Calculated properties

[HSE03] GeSiO4 in Cmmm, +2% (001) biaxial strain, out-of-plane dimension fixed: calculated smallest direct gap = 4.205 eV
[LDA] Sc4SeTe5 in Cm (remark: doubtful: the gap is so narrow that the bands may be crossed or inverted): calculated smallest direct gap = 0.136 eV
[mBJ] Ag3PSe3 in R3c: calculated smallest direct gap = 1.762 eV
[HSE06] SiGe7 in Amm2: calculated smallest direct gap = 0.555 eV